First-principles data

1. Ca₄ScGa₅O₁₃ (I4̄): r2SCAN (remark: doubtful: the cell and its end members may not have kept one structure) energy of mixing from Ca4Sc6O13 and Ca4Ga6O13 in the I-43m structure -7.976 meV/atom